DFT results

We ran r²SCAN on CaGeF6 (space group R-3, #148) and found that its mean Bader basin volume (Ca) is 12.0 Å³, its mean Bader basin volume (Ge) is 5.4 Å³ and its mean Bader basin volume (F) is 15.9 Å³.
We ran r²SCAN on La2NiPd (space group P21/m, #11) and found that its volume is 24.2 Å³/atom.
When V6AlSn (space group Pm-3) is calculated with r²SCAN, the shear modulus is 67.2 GPa, the Young's modulus is 170 GPa, the Poisson ratio is 0.27, the density is 6.22 g/cm³, the hydrostatic bulk modulus is 121 GPa and the universal anisotropy index is 0.08.
When Rb2NaHoF6 (space group I4/m, #87) is calculated with r²SCAN, the field gradient Vzz (Rb) is -0.97 ×10²¹ V/m², the field gradient's asymmetry (Rb) is 0.00, the quadrupole coupling size (Rb) is 3.14 MHz, the highest NQR line (Rb) is 1.57 MHz, the field gradient Vzz (Na) is 0.046 ×10²¹ V/m² and the field gradient's asymmetry (Na) is 0.00.
We ran r²SCAN on CaMg4 (space group Immm, #71) and found that its mean Bader basin volume (Ca) is 17.4 Å³ and its mean Bader basin volume (Mg) is 27.6 Å³.
We ran r2SCAN+rVV10 on Rb2Pa2PuSe6 (space group C2/m, #12) and found that its site moments (Pa) is 1.12 μB and its site moments (Pu) is 5.14 μB.
When Ba2RuPtGa6 (space group R-3m) is calculated with r²SCAN, the formation energy is -0.58 eV/atom.
We ran r²SCAN on MgZrTi (space group P4/nmm, #129) and found that its mean Bader basin volume (Mg) is 16.4 Å³, its mean Bader basin volume (Zr) is 29.1 Å³ and its mean Bader basin volume (Ti) is 16.9 Å³.
We ran r2SCAN+U shifted to the HSE06 gap on Y3MnO6 (space group Cmc21) and found that its refractive index at long wavelengths is 2.02, its electronic permittivity is 4.06, its refractive index at 589 nm is 2.07, its birefringence at long wavelengths is 0.129, its birefringence at 589 nm is 0.139 and its Abbe number is 19.
When RbNaTiF6 (space group P312, #149) is calculated with r2SCAN + SOC, the valence spin splitting is 4 meV and the conduction spin splitting is 0.00 meV.
We ran r2SCAN+rVV10 on CsKAgSb (space group P21/m, #11) and found that its elastic constant (C46) is 2.6 GPa.
We ran r²SCAN on Sc2Pd6Pt (space group Fmmm, #69) and found that its permittivity at 633 nm (ε1) is 3.5 and its permittivity at 633 nm (ε2) is 24.